Calculated properties

Crystal  Space group  Case  Method  Remark  Result
Pt<sub>2</sub>PdIn<sub>4</sub>  -  (10-11)-oriented film, approximately 7 Å thick, indexed in the ordered unit cell, with Mg on the outermost In sites  HSE06  doubtful  DOS within ~0.2 eV of E<sub>F</sub> 0.332 states/eV per atom
Ga4P2AsSb  P2221  Sn substituting for As, 1 in 4  r2SCAN  doubtful  computed widest DOS gap near the Fermi level E<sub>F</sub> 0.312 eV
InGa<sub>3</sub>P<sub>2</sub>Sb<sub>2</sub>  P-4m2, No. 115  neutral phosphorus antisite on the indium site (P<sub>In</sub>), 32 atoms/cell  r2SCAN  -  average nearest-neighbor outward relaxation at the defect site -0.129 Å; greatest distance moved by any host atom 0.134 Å
In<sub>6</sub>GaAlN<sub>8</sub>  Pm, No. 6  neutral nitrogen vacancy defect (Vac<sub>N</sub>) (site 7 of 8), 32 atoms/cell  r2SCAN  -  average nearest-neighbor outward relaxation at the defect site 0.037 Å; greatest distance moved by any host atom 0.322 Å